F-43m InAs host with tin incorporated at 3.12% of the indium lattice positions (5.6×10²⁰ cm⁻³), regular array of uncharged dopant atoms, r2SCAN+rVV10-optimized cell of the undoped host, spin-orbit effects omitted
functional: TASK on r2SCAN geometries
remark: the same calculation in HSE06 missed its lab check; the sampled k-points may miss some valleys
optical effective mass of the electrons: 0.281 m_e
unscreened plasma energy: 1.65 eV

methylated amorphous SiO2 with 2.8 Si-CH3/nm² and 1.4 OH/nm² (model of SiOCH), (3-aminopropyl)triethoxysilane adsorbed, 1.45 nm² supercell, gas pressure 10 Pa
functional: transition-state theory on HSE06-D3(BJ)//r2SCAN+rVV10
remark: not checked against measurements; one patch of a glass that a learned potential made; the slab may have a lower form
log10 of the equilibrium fractional coverage by the intact molecule, ignoring reactions (250 °C): -3.0

SiO2/Si0.5Ge0.5(001) strained to Si, Ge atom (bonded to 1 B at 2.07 Å, 2 Si at 2.43 to 2.44 Å and 1 Ge at 2.44 Å; bonded to the added B; 2.0 Å into the Si0.5Ge0.5 from the interface) at a Si dangling bond (backed by two Si and one Ge, a centre of the Pb family) with B in place of the Si (charge -1; spin moment 1 μB; 1.1 Å into the Si0.5Ge0.5 from the interface) in a stack
functional: HSE06 ΔSCF
remark: atoms' shifts narrowly missed their lab check; one small model of the interface; the alloy is an ordered stand-in; the mean of any spin-split line
core-level Ge 2p binding-energy shift (relative to the same atom without the defect): -0.56 eV

clean Si0.75Ge0.25(001)-2×1, gain peak (mostly the Si-H stretch of SiH3 bonded to Si) in the infrared difference spectrum (after less before, reacting groups only, field normal to the surface, 20 cm-1 line width) of the step SiH4(g) → SiH3* + H* (at the two atoms of one dimer (bare Si and bare Si)), 2.4 nm² cell
functional: r2SCAN+rVV10
remark: the product may have lower forms
harmonic wavenumber: 2206 cm-1

ZrSi2 (space group Cmcm), (010) surface, outer planes as cut: Zr/Si2/Zr/Si at depths of 0.0/2.1/4.3/5.0 Å, axes: 3.7 × 14.8 × 3.7 Å
functional: RPBE//rev-vdW-DF2
remark: not checked against measurements
work function: 3.47 eV
measured: ZrSi2 (Cmcm): work function 3.8 eV (298 K)

4H-SiC(0001), with one OH on each top Si atom, ordered monolayer of the aminosilane C22H49NSi (O-H* + R-SiMe2(NMe2) → O-SiMe2R* + HNMe2, R = octadecyl), 2.04 × 10¹⁴ molecules/cm², 1 per cell
functional: rev-vdW-DF2
remark: this kind of calculation missed its lab check; on the hexagonally stacked one of this polytype's two terraces
monolayer thickness (from the uncoated surface's top atom to the molecules', not counting H): 11.3 Å

Ru(0001), with a quarter layer of O in hcp hollows (2×2), C atom (bonded to 3 H and C; one of 3 alike) of intact adsorbed tBuCOOH, coverage 0.99 per nm²
functional: RPBE ΔSCF on r2SCAN+rVV10 geometries
remark: its lab check passed, but had no case like this; the hole is probably overscreened in this small cell; a charge-transfer final state, so the main line may lie higher
core-level C 1s binding energy (from the Fermi level, calibrated to one measured line): 285.50 eV

amorphous InGaZnO4 generated with a cooling rate of 270 K/ps, O atom (bonded to 1 In and 2 Ga at 1.82 to 2.09 Å), quenched sample no. 1, free of defects
functional: r²SCAN
remark: such values missed their lab check; a learned potential made the glass
quadrupole coupling C_Q of ¹⁷O: 4.77 MHz
field-gradient asymmetry η: 0.21

porous OSG low-k dielectric (SiCOH) with Si:CH3 = 3:2 (represented by Si27C18O45H54), one H2O molecule, bottleneck of one cell, d(center–nearest atom) = 2.07 Å in the unperturbed host, guest–host d_min = 1.98 Å for H···O
functional: rev-vdW-DF2 on r2SCAN+rVV10 geometries
remark: the same calculation in r2SCAN+rVV10 missed its lab check on average over such films; the glass is a bond-switching model
barrier to permeation (highest point of the easiest path through the glass, relative to the free gas): -0.27 eV
barrier to diffusion (highest point of the easiest path through the glass, relative to the lowest site): 0.16 eV

the reaction CH3C* → CH3* + C* on Si-terminated tetragonal MoSi2(112)
functional: harmonic transition-state theory on RPBE//rev-vdW-DF2
remark: the surface itself rearranges
log10 of the backward rate constant in s⁻¹ (300 °C, per site at unit coverages): -3.8

clean Mo(110) surface, reaction C4H10N* → C4H9* + HN* at a full inhibitor layer of butylamine (bound by BuNH2 → C4H10N* + ½ H2; 5.9 per nm²), 1.54 nm² periodic slab model
functional: rev-vdW-DF2//r2SCAN+rVV10
remark: r2SCAN+rVV10 missed its lab check on layers' densities and losses
activation barrier: 1.31 eV

reaction H2* → 2 H* on Al-terminated θ-CuAl2(001) precovered with 2.7 (Cp) per nm², periodic surface cell of 1.83 square nanometres
functional: optB88-vdW//rev-vdW-DF2
remark: not checked against measurements
reaction energy (each species adsorbed separately): 0.03 eV

YAuPb (space group F-43m), at the r2SCAN equilibrium geometry
functional: r2SCAN + spin-orbit coupling
remark: its Fermi surface is small, so slight doping could change this greatly; it has a gap, or nearly one, in some functional, so may be no metal
product ρλ of resistivity and mean free path (constant mean free path): 324 ×10⁻¹⁶ Ω m²

amorphous In-Ga-Zn oxide (In:Ga:Zn = 1:2:1), Zn atom (bonded to 4 O; to 5 O without the defect; 2.43 Å from the defect) at interstitial H (charge +1; as a hydroxyl; nearest metals Zn at 2.4 Å, In at 2.6 Å, In at 2.6 Å, Ga at 2.9 Å and Ga at 3.0 Å)
functional: HSE06 on r2SCAN geometries
remark: such values missed their lab check; a learned potential made the glass
quadrupole coupling C_Q of ⁶⁷Zn: 36.3 MHz

aqueous-phase [Ru(HPO4)(H2O)5]+, octahedral, doublet, ligand bound by 1 phosphoryl O, protonated at phosphoryl O; ligand, in any protonation state: phosphate
functional: ωB97M-V/SMD//B3LYP-D4 with no outer waters
intrinsic atomic orbital charge on Ru: 1.39 e
intrinsic atomic orbital charge on the HPO4 ligand: -1.32 e
mean intrinsic atomic orbital charge per water ligand: 0.19 e
intrinsic atomic orbital charge on the most positive H: 0.451 e
spin population on Ru: 0.90

amorphous SiOCN with 11 at.% H (Si40O40N18C10H14 model), reaction Si-N + NH3 → Si-NH2 + H-N of one molecule with one Si-N bond, at one 1.75 Å bond picked for a low transition state and for a low product, with the attacked Si bonded to 2 O and 2 N, and the leaving N to 3 Si at angles of 125° and 126° to the bond
functional: PBE0-D3(BJ) on r2SCAN+rVV10 geometries
remark: not checked against measurements; the glass is a bond-switching model
energy of the molecule beside the bond before it reacts (relative to the free gas and the empty glass): -0.66 eV